Simulation summary

Task: estimate the B2GP-PLYP-D3(BJ)//ωB97X-D3(BJ) result for dissociative electron capture by gaseous AlCl2(SH) to form the AlCl2⁻ anion and neutral SH (remark: not checked against measurements).
Answer: thermochemical onset at 0 K 1.68 eV

Q: What does HSE06 give for Al incorporated on the Ga sublattice next to a native N interstitial (Al<sub>Ga</sub>–N<sub>i</sub>) in wurtzite GaN (space group P6<sub>3</sub>mc, #186) (charge 0, spin 1/2, about C1 symmetry, nucleus: Ga with 4 N at 1.86 to 1.93 Å, 1.86 Å from the atom with the most spin)?
A: The ⁶⁹Ga quadrupolar coupling constant C<sub>Q</sub> is 12.8 MHz, the asymmetry of the EFG tensor is 0.59, the local spin population from Voronoi analysis is -0.001 electrons, the spin-up minus spin-down s occupation in the atom's PAW sphere is -0.004 electrons, the p-projected spin magnetization within the atom's PAW sphere is -0.009 electrons and the d-projected spin magnetization within the atom's PAW sphere is 0.008 electrons.

Q: What does HSE06-D3//r2SCAN+rVV10 give for MoF<sub>6</sub> on chlorinated monoclinic HfO<sub>2</sub>(-111) with 2.3 terminal and 6.9 bridging Cl per nm² (coverage 0.76 per nm², intact) (remark: not checked against measurements)?
A: The electronic adsorption energy ΔE<sub>ads</sub>, exothermic negative is -0.41 eV.

Task: estimate the B2GP-PLYP-D3(BJ)//ωB97X-D3(BJ) result for the gas-phase dissociative electron attachment e⁻ + AsClBr → AsCl + Br⁻ (remark: not checked against measurements).
Answer: thermochemical onset at 0 K -0.65 eV

Q: What does RPBE on rescaled rev-vdW-DF2 geometries give for B_Mo in Mo(111) (site depth 0.7 Å) (remark: the same calculation in rev-vdW-DF2 missed its lab check on pure metals)?
A: The formation energy of substitutional B at the Mo site relative to BH<sub>3</sub>(g) − 3/2 H<sub>2</sub>(g) and Mo(s) is -0.32 eV and the solute segregation energy (zero at the corresponding site 5.2 Å deep, negative where this site is more stable) is -1.68 eV.

Q: What does ωB97M-V//ωB97X-D3(BJ) give for loss of neutral OH from SiF<sub>2</sub>(OH)⁻ to form SiF<sub>2</sub>⁻ in the gas phase (remark: not checked against measurements)?
A: The E<sub>diss</sub> at 0 K is 5.16 eV.

Q: What does rev-vdW-DF2 give for SiH<sub>2</sub>CH<sub>2</sub>CHCH<sub>2</sub>* on Co/Si-terminated CoSi(100)?
A: The net atoms-in-molecules (AIM) charge of the adsorbate is -0.08 e, the adsorption-induced work function shift Δφ for a surface area of 1.17 nm² per adsorbate is -0.46 eV and the highest unscaled harmonic adsorbate frequency ω<sub>max</sub> is 3074 cm^-1.

Task: estimate the r2SCAN-D4//ωB97X-D3(BJ) result for the SiH<sub>3</sub>⁻ + BH<sub>2</sub> fragmentation channel in DEA to gaseous BH<sub>2</sub>(SiH<sub>3</sub>) (remark: not checked against measurements).
Answer: thermochemical onset at 0 K 2.13 eV

Task: estimate the r²SCAN result for an O atom (bonded to 1 In and 2 Ga; 3.01 Å from the defect) at an O vacancy (charge 0; the missing O was bonded to 3 In and 1 Ga; nearest metals In at 1.5 Å, In at 2.1 Å, Ga at 2.5 Å, In at 2.8 Å and Ga at 3.5 Å) in amorphous-phase InGaZnO<sub>4</sub> (remark: not checked against measurements; a learned potential made the glass; with the core hole its sign may differ).
Answer: O 1s BE shift (initial state only) vs. mean O BE of the defect-free film -0.17 eV and initial-state O 1s core-level binding energy shift relative to the same atom in the defect-free structure -0.20 eV

Q: What does r2SCAN+rVV10//rev-vdW-DF2 give for the reaction CH2CHCH2* → CH2CHCH* + H* on Rh(211) (remark: the same calculation in rev-vdW-DF2 missed its lab check; the slab's lower magnetic state isn't used)?
A: The E<sub>a</sub> from the adsorbed reactant is 0.68 eV.

Task: estimate the G0W0@r2SCAN on r2SCAN+rVV10 geometries result for ZrO<sub>2</sub> in space group Pca2₁ (No. 29) ((001) film at -1% biaxial strain) (remark: not checked against measurements).
Answer: calculated electronic band gap 5.79 eV

Task: estimate the HSE06 (relaxed in HSE06) result for (O<sub>2</sub>)_i in a-GaZnO (Ga:Zn = 1:1) (at a site beside a void where it rests at charge 0 as a triplet O2 molecule, with O bonded to Zn at 2.46 Å, and O bonded to no metal) (remark: a learned potential made the glass; not checked against measurements, and a related check on crystals missed; one site in one model).
Answer: effective correlation energy U_eff -0.30 eV

Task: estimate the PBE0-D3(BJ)//ωB97X-D3(BJ) result for the reaction Al(OH)(g) + e⁻ → Al⁺(g) + OH(g) + 2e⁻ (remark: not checked against measurements).
Answer: thermochemical onset at 0 K 11.48 eV

Task: estimate the scalar-relativistic r2SCAN result for an isolated neutral Al–Hg atom pair (lowest electronic state found, positive if the Hg end is positive).
Answer: dipole moment at R = 0.6 Å 1.55 D, dipole moment at R = 0.7 Å 2.53 D, dipole moment at R = 0.8 Å 2.76 D, dipole moment at R = 0.9 Å 1.96 D, dipole moment at R = 1 Å 0.18 D and dipole moment at R = 1.1 Å -0.34 D

Q: What does GGA-PBEsol give for wurtzite AlN with Zn on 16.7% of the cation sites and Ti on 16.7% of the cation sites ((0001) film at +3% biaxial strain, one quasi-random Al32Zn8Ti8N48 cell) (remark: not checked against measurements)?
A: The ε<sub>⊥</sub>^S (static, E ⊥ c) is 11.28 and the static k value along c at fixed strain is 15.49.

Q: What does RPBE//r2SCAN+rVV10 give for the ligand transfer F* + AlCl(CH3)2 → CH3* + AlFCl(CH3), which hands CH3 to a top Ga atom (originally bonded to 3 F and 2 O; already with 1 CH3 in place of as many F) on fluorinated (010)-oriented beta-phase Ga<sub>2</sub>O<sub>3</sub>, fluorine areal density 11.6×10¹⁴ cm⁻² (1.37 nm² cell) (remark: not checked against measurements; includes a rearrangement after desorption; the ligand ends on another atom; the surface is metastable, as it has a lower form)?
A: The desorption energy of the volatile product is -1.70 eV.

Q: What does GGA-PBEsol give for the 180° domain wall on the (10-10) plane in wurtzite MgTe (the zigzag inversion boundary IDB*) (remark: not checked against measurements)?
A: The domain wall formation energy (DWE) is 63.7 mJ/m², the Peierls energy barrier for one-step translation of the whole domain wall is 149.8 mJ/m² and the polarization change across the domain wall is 87.2 μC cm⁻².

Q: What does rev-vdW-DF2 give for an ordered monolayer of the alcohol C4H10O (R-OH → RO* + H*, R = butyl, H* on a surface anion) on adsorbate-free α-Al<sub>2</sub>O<sub>3</sub>(0001) (3.41 molecules per nm², 2 per cell) (remark: this kind of calculation missed its lab check; protons moved, so the layer isn't quite the equation's product; a surface atom has sunk, which raises the work function, and another form may be as low)?
A: The monolayer thickness d between the uppermost atoms of the uncoated substrate and of the molecules, neglecting H is 4.2 Å.

Task: estimate the HSE06 result for an O vacancy with added F near the interface of amorphous SiO2 on amorphous InGaZnO4 (model 2) (3.4 Å into the amorphous InGaZnO4 from interface 2) (remark: one site in one model; shallow levels aren't counted).
Answer: equilibrium charge state over the entire bandgap of amorphous InGaZnO<sub>4</sub> 1 e

Q: What does transition-state theory on ωB97M-V//r2SCAN+rVV10 give for Mo(CO)6 adsorbed on a full inhibitor layer of HCOOH (bound by HCOOH + OH* → CHO2* + H2O; 4.1 per nm²) on amorphous SiO<sub>2</sub> with 4.1×10¹⁴ OH/cm² (1.45 nm² cell, gas at 10 Pa) (remark: not checked against measurements; one patch of a glass that a learned potential made; the slab has a lower form; with estimated vibrations)?
A: The log10(equilibrium coverage) of the molecularly adsorbed species at 250 °C, as a fraction of sites and with reactions neglected is -7.8.

Q: What does LAK + Landauer transport give for the fcc Rh(111) / Os2Al3-type Ru2Al3(110) junction (listed from the bottom up, matched at 15:3 surface cells, strained by up to 1.5%, each crystal's close-packed rows turned from the last one's by 25°) (remark: the same calculation in r2SCAN missed its lab check on sharp joins of pure metals; an idealized interface)?
A: The resistance–area product (RA) is 2.03 fΩ m², the average reflection probability R for electrons incident from the lower Rh side is 86.1 %, the average reflection probability of electrons arriving from the overlying Ru<sub>2</sub>Al<sub>3</sub> is 39.8 % and the Landauer conductance divided by cross-sectional area is 0.3098 ×10¹⁵ S/m².

Task: estimate the HSE06 result for Ge incorporated on the Cd sublattice (GeCd) in cubic CdS (space group F-43m, #216) (with the pure elements as reservoirs) (remark: not checked against measurements).
Answer: E<sub>form</sub> (E<sub>F</sub> at midgap) 1.11 eV, equilibrium charge state for a mid-gap Fermi level 2 e, defect formation energy ΔH<sub>D</sub>,q (q = +2, E<sub>F</sub> = E<sub>V</sub>) -1.00 eV and defect formation energy ΔH<sub>D</sub>,q (q = 0, E<sub>F</sub> = E<sub>V</sub>) 2.00 eV

Q: What does optB88-vdW//rev-vdW-DF2 give for the reaction Ti(CH3)Cl3(g) + [AlCl3]2(g) + 7/2 H2(g) → TiAl(s) + Al(CH3)Cl2(g) + 7 HCl(g) (remark: this method missed its lab check, putting depositions too far uphill)?
A: The reaction energy (electronic) is 8.42 eV, the ΔG<sub>rxn</sub> (200 °C, each gas at 1 bar) is 6.61 eV, the ΔG<sub>rxn</sub> (300 °C, each gas at 1 bar) is 6.23 eV and the ΔG<sub>rxn</sub> (400 °C, each gas at 1 bar) is 5.86 eV.

Task: estimate the HSE06 on r2SCAN geometries result for an In atom (bonded to 6 O at 2.12 to 2.43 Å) in non-crystalline In-Zn oxide of metal composition In:Zn = 2:1 (defect-free, quenched sample 2) (remark: such values missed their lab check, which had only other elements; a learned potential made the glass).
Answer: C_Q(¹¹⁵In) 303 MHz

Task: estimate the PBEsol on rescaled r2SCAN geometries result for fluorine trapped by the osmium vacancy in OsAl (space group Pm-3m, #221) (F next to 2 Al, including the vacancy's formation, F taken from HF with release of H2, removed Os referred to the pure element) (remark: not checked against measurements).
Answer: solution energy E<sub>sol</sub> excluding zero-point energy 2.32 eV and solution energy E<sub>sol</sub> with r²SCAN ZPE 2.24 eV

Task: estimate the HSE06 on r2SCAN geometries result for an O atom (bonded to 3 Ga at 1.84 to 2.10 Å) in non-crystalline In-Ga oxide of metal composition In:Ga = 1:5 (defect-free, quenched sample 2) (remark: such values missed their lab check; a learned potential made the glass).
Answer: C_Q(¹⁷O) 4.23 MHz

Q: What does PBE0-D3(BJ) give for the gas-phase reaction Fe(MeCp)2 → Fe(MeCp) + MeCp (remark: not checked against measurements; a ground state's spin is unsure)?
A: The bond dissociation enthalpy, ΔH_298 is 381.0 kJ/mol and the molar reaction entropy Δ_rS_m at 298 K and 1 bar is 249 J/(mol K).

Task: estimate the r²SCAN result for an In atom (neighbours O at 2.05, 2.09, 2.13, 2.34 and 2.38 Å; nearest metal Ga at 3.18 Å; 2.23 Å from the defect) at an O vacancy (charge +1; the missing O was bonded to 2 In and 2 Ga; nearest metals Ga at 1.8 Å, Ga at 2.1 Å, In at 2.2 Å, In at 2.5 Å and Zn at 3.3 Å) in amorphous mixed oxide of indium, gallium and zinc in the atomic proportions 2:3:1 (remark: a learned potential made the glass; this form is never the stable one in HSE06).
Answer: s-like net spin within the atom's PAW radius 0.005 electrons, p-projected spin density integrated over the atomic PAW sphere 0.003 electrons and local d spin magnetization in the PAW sphere 0.002 electrons

Q: What does RPBE give for Cu diffusion in fcc Al along the Σ3 (111) symmetric tilt grain boundary with tilt axis [1-10] (remark: the same calculation in r2SCAN missed its lab check)?
A: The segregation energy relative to the most stable site in bulk Al (negative = favourable) is 0.01 eV.

Task: estimate the r2SCAN molecular dynamics result for the recoil ejection of Cl from the surface of (100)-oriented Si<sub>0.5</sub>Ge<sub>0.5</sub> (2×1 reconstruction, starting termination of one H per dimer atom, subsequent HCl uptake of 1.6 nm⁻²) (kick along the outward normal to the Cl atom, which has 1 Cl-Si bond to the surface and is outermost, 1.22 nm² cell at 0 K, one trajectory after a recoil of 4.934 eV).
Answer: outward normal displacement of Cl at t = 10.24 fs 0.51 Å, outward normal displacement of Cl at t = 22.65 fs 1.04 Å, outward normal displacement of Cl at t = 38.05 fs 1.57 Å, outward normal displacement of Cl at t = 55.65 fs 2.04 Å and outward normal displacement of Cl at t = 77.65 fs 2.51 Å

Task: estimate the DD-RSH-CAM result for a Ni interstitial (Ni<sub>i</sub>) in beta-MoSi<sub>2</sub> (space group P6<sub>2</sub>22, #180).
Answer: d<sub>min</sub>(Ni–Si), q = 0 2.03 Å

Q: What does HSE06 on r2SCAN geometries give for an O atom (bonded to 2 Ga and 1 Zn; 3.15 Å from the defect) at an O vacancy (charge +2; the missing O was bonded to 3 Ga; nearest metals Ga at 2.3 Å, Ga at 2.3 Å, Ga at 2.6 Å, Ga at 2.8 Å and Ga at 3.5 Å) in amorphous Ga-Zn oxide (Ga:Zn = 5:1) (remark: such values missed their lab check; a learned potential made the glass)?
A: The C_Q(¹⁷O) is 4.52 MHz.